First-principles data

Crystal, Space group, Functional, Interfacial adhesion work W_adh with Ni(111) at the r²SCAN+rVV10 level [J/m^2]
TaTiC2, "I4_1/amd, no. 141", r2SCAN+rVV10, 3.34